formula & space group & system & functional & remark & highest-frequency Γ mode without LO–TO splitting [cm^-1] \\
\hline
B2 CoAl & Pm$\bar{3}$m & under 6 GPa & EAM (force field) & without LO-TO splitting & 317 \\
half-Heusler YNiBi & - & biaxially strained by -1.5% in the (001) plane & revPBE & without LO-TO splitting & 184 \\
ThOs2Si2 & I4/mmm & - & SevenNet-0 (machine-learned potential) & without LO-TO splitting & 342 \\
ScY$_{2}$AlO$_{6}$ & R3 & constrained to the ScIn$_{2}$AlO$_{6}$ lattice & SevenNet-l3i5 (machine-learned potential) & without LO-TO splitting & 694 \\